{"compound": "Y2Fe3Si", "space_group": "P6_3/mmc, #194", "system": "(10-10) surface, 13.2 Å slab", "method": "GGA-PBEsol", "mean distance to the nearest neighbour [Å]": 2.580, "distance between the film's outermost nuclei [Å]": 12.10, "shortest distance between two atoms [Å]": 2.338}
{"compound": "HfTi2O6", "space_group": "P1, #1", "system": "neutral vacancy on the O sublattice (site 3 of 6), cell size N_atoms = 36", "method": "GGA-PBEsol", "largest spin moment on one atom [μB]": 0.354}